First-principles data

crystal  space group  theory  result
La2CuInS5  Cmc2_1  GGA-PBE  formation energy -1.41 eV per atom
rubidium nickel chloride (RbNiCl3)  Pm-3m  GGA-PBE  formation energy -1.17 eV per atom
Na3Hg2  P4_2/mnm  r2SCAN meta-GGA  magnetic moment 0.00 μB per atom
FeTcF6  R-3  r2SCAN meta-GGA  magnetic moment 0.00 μB per atom